DFT results

SrS3 (#41) was studied in HSE06 with spin-orbit coupling where it matters, averaged at 300 K, over all directions, where its direction-averaged hole mass from HSE06 equals 0.78 m_0.
Within r2SCAN, Ga3Mn2 (#83) is found to have a computed band gap of 0.00 eV.
GaN/Al0.75Ga0.25N on GaN(0001) was studied in HSE06+SOC, where its Ec(Al0.75Ga0.25N) - Ec(GaN) equals 0.895 eV, its computed band gap of GaN equals 3.22 eV and its computed band gap of Al0.75Ga0.25N equals 4.54 eV.
Within r2SCAN+rVV10, a Ti2O(10-10)/Lu2SiO5(20-1) junction (remark: this method failed a lab check: work of separation) is found to have a work of separation of 1.97 J m⁻².
Within r2SCAN+rVV10, a Cs2PtCl6(111)/Rb2PtCl6(111) junction is found to have a work of separation of 0.363 J m⁻², a shortest interatomic distance across the interface of 3.55 angstrom and an interface dipole of -0.243 eV.
a FePt(001)/Ba3GeO(010) junction was studied in r2SCAN+rVV10, where its shortest interatomic distance across the interface equals 3.10 angstrom and its interface dipole equals 3.06 eV.
Within r2SCAN with HSE06 band edges, Zr3Pt on amorphous ZrO2 (remark: a learned potential made the glass; doubtful) is found to have a p-SBH of 4.25 eV.
Within r2SCAN+rVV10 with HSE06 band edges, a PdSi(011)/SrGa2Te4(010) stack (remark: this method failed a lab check: a barrier's change between two metals on one substrate) is found to have an n-SBH of -0.00456 eV and a p-SBH of 0.851 eV.